Computed values

Q: What does r2SCAN+rVV10 give for K2YCoO4 in Pm, monoclinic?
A: The magnetic moment per atom is 0.00 Bohr magnetons per atom.

Task: estimate the r2SCAN result for LuAl2N3 in Imm2 (remark: without LO-TO splitting).
Answer: maximum zone-center phonon frequency (no LO-TO splitting) 702 cm⁻¹

Q: What does HSE06 give for V4InSiC2 in P-6m2, hexagonal (using the V4InGaC2 cell parameters)?
A: The calculated bandgap energy is 0.00 eV.

Task: estimate the PBEsol result for TiCuSi2 in P4/nmm, tetragonal (remark: without LO-TO splitting).
Answer: maximum zone-center phonon frequency (no LO-TO splitting) 377 cm⁻¹